[vdW-DF-cx] WMoS6 [P4mm] (remark: doubtful: it relaxed to a cell whose proportions differ from the given one's by over 8%): DOS within ~0.2 eV of EF = 0.279 states/eV per atom
[GW (G0W0@PBE)] zinc-blende CdS: theoretical band-gap energy = 1.87 eV; vs measured: band gap = 2.4 eV (zincblende, 300 K, direct)